[r2SCAN+rVV10] In2S5 in C2/c: in-plane electron mass = 0.39 m_0, electron effective mass m_n* (density of states) = 0.39 m_0, effective density of states in the conduction band at 300 K = 6e+18 cm⁻³, CB1–CB2 separation = 0.00 eV, hole effective mass = 2.5 m_0, effective mass of holes within the layers = 2.0 m_0
[r2SCAN+rVV10] C12H12Br2CdN2O2 in P-1: in-plane electron mass = 1.9 m_0, electron effective mass m_n* (density of states) = 2.6 m_0, effective density of states in the conduction band at 300 K = 1.1e+20 cm⁻³, CB1–CB2 separation = 1.48 eV, hole effective mass = 5.6 m_0, effective mass of holes within the layers = 4.1 m_0